DFT results

When PdAlO₄ (I4₁md, tetragonal) is calculated with r2SCAN meta-GGA, the magnetic moment per atom is 0.17 μB/atom.